Computed values

| formula | symmetry | functional | compression modulus [GPa] |
|---|---|---|---|
| Pd2Bi3Te | No. 164 | r²SCAN+rVV10 | 53 |